According to MACE-MPA-0 (machine-learned potential), MgScAlHfO6 (R3) (remark: without LO-TO splitting) has an ω_max(Γ) of 668 cm-1.

According to r2SCAN, BaGa2B2O7 (Cmcm, No. 63) has an effective mass of electrons of 0.44 m₀.